crystal, system, theory, remark, "molecular E_ads, negative for exothermic adsorption [eV]"
"methylated amorphous SiO2 (a model of SiOCH), with 2.8 Si-CH3 and 1.4 OH per nm²", "HfCl4 adsorbed on a full inhibitor layer of butylphosphonic acid (bound by BuPO3H2 + OH* → PC4H10O3* + H2O; 0.7 per nm²), 1.45 nm² cell", HSE06-D3(BJ)//r2SCAN+rVV10, not checked against measurements; one patch of a glass that a learned potential made; the slab may have a lower form, -1.74